Computed values

crystal, case, theory, remark, "lowest removal energy found among the sites, with any ligands supplied by the surface [eV]"
"Br-adsorbed Si(100) (θ = 5.1 Br/nm², clean starting surface: p(2×2), buckled dimers)", "removal of one surface atom as SiBr2(g), cell area 1.18 nm²", RPBE//r²SCAN+rVV10, not checked against measurements; an upper bound, 3.88